Compound	Space group	Case	Functional	Result
SrLa2Sn2	P4/mbm	In incorporated on the Sn sublattice (In_{Sn}), on 1 of 12 sublattice sites	HSE06	average DOS within approximately ±0.4 eV of the Fermi level 0.611 states/eV per atom
Fe2B (diiron boride)	I4/mcm	Mo incorporated on the Fe sublattice (Mo_{Fe}), on 1 of 16 sublattice sites	HSE06	average DOS within approximately ±0.4 eV of the Fermi level 0.284 states/eV per atom; spin polarisation near the Fermi level -26.50 %; net spin magnetic moment per cell 40.27 μ_B; largest atomic spin magnetic moment 2.999 μ_B
Zr2CuP	Amm2	-	PBEsol	average DOS within approximately ±0.4 eV of the Fermi level 0.640 states/eV per atom
TaV2 Laves phase	Fd-3m	-	r2SCAN	average DOS within approximately ±0.4 eV of the Fermi level 1.395 states/eV per atom
Pt4GaSi	P4/mmm	neutral antisite Si on the Pt sublattice (Si_{Pt}), 24-atom simulation cell	HISS	average DOS within approximately ±0.4 eV of the Fermi level 0.255 states/eV per atom
PdNb2S2Se4	C2/m	neutral O interstitial, 27-atom cell	HSE06	average DOS within approximately ±0.4 eV of the Fermi level 0.133 states/eV per atom
W2Fe3Si	P63/mmc	Hf substituting for W, 25% Hf	HSE06	average DOS within approximately ±0.4 eV of the Fermi level 0.397 states/eV per atom; spin polarisation near the Fermi level 39.99 %; net spin magnetic moment per cell 14.33 μ_B; largest atomic spin magnetic moment 2.710 μ_B
Ni12ZnGe3	Im-3m	-	BEEF-vdW	average DOS within approximately ±0.4 eV of the Fermi level 0.900 states/eV per atom; spin polarisation near the Fermi level -19.66 %; largest atomic spin magnetic moment 0.170 μ_B
Mg2Pt5Cu	I4/mmm	neutral Mg monovacancy (V_{Mg}), 32-atom simulation cell	mBEEF	average DOS within approximately ±0.4 eV of the Fermi level 0.648 states/eV per atom
Ti9GeTe17	R3m	-	rVV10	average DOS within approximately ±0.4 eV of the Fermi level 0.563 states/eV per atom
ordered BaAg2Sn1.5Ge0.5	P-4m2	-	PBEsol	average DOS within approximately ±0.4 eV of the Fermi level 0.485 states/eV per atom
Ba4PdCuZn2	P-6m2	-	r²SCAN+rVV10	average DOS within approximately ±0.4 eV of the Fermi level 0.847 states/eV per atom
Sc4PdGa3	Pmm2	neutral Sc vacancy (next to 3 Ga and 4 Pd), 32-atom cell	HSE06	average DOS within approximately ±0.4 eV of the Fermi level 0.540 states/eV per atom
Hf3ZrO	Pm-3m	-	HSE06	average DOS within approximately ±0.4 eV of the Fermi level 0.522 states/eV per atom
Sr4SnP	P4/mmm	-	r2SCAN	average DOS within approximately ±0.4 eV of the Fermi level 0.376 states/eV per atom
Ni3Sn	P63/mmc	-	vdW-DF3-opt2	average DOS within approximately ±0.4 eV of the Fermi level 0.824 states/eV per atom
TaMoSe4	-	neutral antisite Mo on the Ta sublattice (Mo_{Ta}) in a sheet, 36-atom simulation cell	r2SCAN	average DOS within approximately ±0.4 eV of the Fermi level 0.445 states/eV per atom
famatinite-type Cu3AsSe4	-	Be incorporated on the Cu sublattice (Be_{Cu}) (site 1 of 2), on 1 of 12 sublattice sites	HSE06	average DOS within approximately ±0.4 eV of the Fermi level 0.155 states/eV per atom
TaMo2	P4/mmm	neutral Mo vacancy (next to 10 Mo and 4 Ta), 24-atom cell	r²SCAN+rVV10	average DOS within approximately ±0.4 eV of the Fermi level 0.657 states/eV per atom
V3WMo4	P4/mmm	neutral W monovacancy (v_{W}), 32-atom simulation cell	MVS	average DOS within approximately ±0.4 eV of the Fermi level 0.758 states/eV per atom
Ag3Pd3InSb	Imm2	-	MS-PBEl	average DOS within approximately ±0.4 eV of the Fermi level 0.386 states/eV per atom
MgIrP	P31m	-	r2SCAN	average DOS within approximately ±0.4 eV of the Fermi level 0.226 states/eV per atom
Fe2CoPt	P-6m2	-	PBEsol	average DOS within approximately ±0.4 eV of the Fermi level 1.127 states/eV per atom; spin polarisation near the Fermi level -49.94 %; largest atomic spin magnetic moment 2.685 μ_B
RuCoAl2	P4/mmm	-	AM05	average DOS within approximately ±0.4 eV of the Fermi level 0.726 states/eV per atom
YCoAl5	P4/mmm	-	PBEsol	average DOS within approximately ±0.4 eV of the Fermi level 0.314 states/eV per atom
Nb5Mo	P4/mmm	-	PBEsol	average DOS within approximately ±0.4 eV of the Fermi level 1.171 states/eV per atom
InSb2Te4	C2/m	-	MS1	average DOS within approximately ±0.4 eV of the Fermi level 0.378 states/eV per atom
CaLa2Pt2	P4/mbm	neutral Pt monovacancy (V_{Pt}), 30-atom simulation cell	HSE06	average DOS within approximately ±0.4 eV of the Fermi level 0.692 states/eV per atom
Y2RuIr3Ga4	P-4m2	neutral Ga monovacancy (V_{Ga}) (site 2 of 3), 30-atom simulation cell	rMS-RPBEl	average DOS within approximately ±0.4 eV of the Fermi level 0.553 states/eV per atom
Sc9SbGe6	P-31m	far pair	r2SCAN	average DOS within approximately ±0.4 eV of the Fermi level 0.606 states/eV per atom; pair binding energy (negative = bound) 0.406 eV
Pd12CuIn3	P4/mmm	Cd incorporated on the Pd sublattice (Cd_{Pd}) (site 1 of 5), on 1 of 24 sublattice sites	HSE06	average DOS within approximately ±0.4 eV of the Fermi level 0.443 states/eV per atom
rock-salt titanium carbide	Fm-3m	Cd incorporated on the Ti sublattice (Cd_{Ti}), on 1 of 16 sublattice sites	MVS	average DOS within approximately ±0.4 eV of the Fermi level 0.203 states/eV per atom